Computed values

Formula  Space group  System  Theory  Remark  Result
Cd2 Cu1 In1 Se4  Cm, No. 8  (010)-oriented surface, 6.3 Å film  r²SCAN  -  ionization energy 4.95 eV
Cu2 F6 La1  C2/m, No. 12  (110)-oriented surface, 3.7 Å film  GGA-PBEsol  -  ionization energy 5.24 eV
Ag1 Cu1 Hf2 K2 S6  Amm2, No. 38  -  r²SCAN  doubtful: the cell and its end members may not have kept one structure  alloy formation enthalpy from the Cmcm parent compounds KCuHfS3 and KAgHfS3 2.849 meV per atom
WSeTe  C2/m  sheet, 1 layer  vdW-DF  -  electronic DOS in a window of about ±0.2 eV centered on the Fermi energy 0.266 states/eV per atom